{"compound": "Ta2Sn2S6TeSe", "space_group": "P3m1", "method": "HSE03", "theoretical band-gap energy [eV]": 0.00}
{"compound": "CoPd", "space_group": "C2/m", "system": "(001) surface, 17.5 Å film", "method": "r2SCAN", "work function [eV]": 4.54}
{"compound": "In₃PSb₂ (010) surface", "space_group": "#44", "system": "thickness t = 6.7 Å", "method": "revTPSS", "remark": "doubtful: it includes the strain energy of another functional's geometry", "surface energy γ [J/m^2]": 0.43}
{"compound": "beta-Nb2N", "space_group": "P-31m", "system": "neutral Nb vacancy, 27-atom cell, Nb-rich", "method": "PBE", "remark": "doubtful: it includes the strain energy of another functional's geometry", "E_f [eV]": 2.68}
{"compound": "N-phase sodium niobium oxide", "system": "nitrogen substitutional on oxygen, substituted fraction x = 1/18", "method": "HSE06+D3(BJ)", "theoretical largest energy gap near the Fermi level [eV]": 1.054, "theoretical energy of the lowest unoccupied state relative to the highest occupied state [eV]": 0.948, "total spin magnetic moment of the cell [μB]": 1, "maximum local spin moment [μB]": 0.599, "observed": "undoped NaNbO3 (Pbcm): band gap 3.4 eV (photoconductivity)"}
{"compound": "BaMg2N2", "space_group": "P2/m", "system": "(110) surface, 10.7 Å film", "method": "r2SCAN+D4", "remark": "doubtful: it includes the strain energy of another functional's geometry", "surface energy γ [J/m^2]": -0.17}
{"compound": "Al₃AsSb₂", "space_group": "#44", "method": "PET-OMat-S (machine-learned potential)", "arithmetic mean of the Voigt and Reuss shear moduli [GPa]": 31.27, "isotropic Young's modulus in the Voigt–Reuss–Hill (VRH) scheme [GPa]": 78.53}
{"compound": "half-Heusler MgPtSb (110) surface", "space_group": "#216", "system": "thickness t = 11.2 Å", "method": "PBE", "mean NN distance [Å]": 2.681, "film thickness measured between the outermost atomic centers [Å]": 9.180, "minimum nearest-neighbour distance [Å]": 2.600}
{"compound": "TiSi (titanium monosilicide)", "space_group": "#65", "system": "(010) surface, thickness t = 10.3 Å", "method": "PBE", "near-Fermi-level density of states (DOS, window half-width ≈ 0.2 eV) [states/eV per atom]": 0.712}
{"compound": "Ga₃InN₄", "space_group": "#215", "method": "PBEsol", "optical anisotropy Δn (ne − no)": 0.000}
{"compound": "Ca₆PbSr", "space_group": "#123", "system": "neutral interstitial lead, calculated in a cell of 32 atoms", "method": "PBE", "near-Fermi-level density of states (DOS, window half-width ≈ 0.4 eV) [states/eV per atom]": 0.818}
{"compound": "AsCu₃Se₄", "space_group": "#121", "system": "magnesium substitutional on copper (site 1 of 2), substituted fraction x = 1/12", "method": "PBEsol", "a [Å]": 5.576, "c lattice constant [Å]": 11.07, "mean distance between the dopant and its 4 nearest neighbours [Å]": 2.551, "volume change per atom [%]": 2.159}